DFT results

TASK run on NaLi2ScBr6 (space group C2, no. 5) finished: calculated TASK lowest direct band gap minus fundamental band gap = 0.07 eV
HSE06 with spin-orbit coupling run on Pb3As2 (space group R-3m, no. 166) finished: calculated bandgap energy = 0.00 eV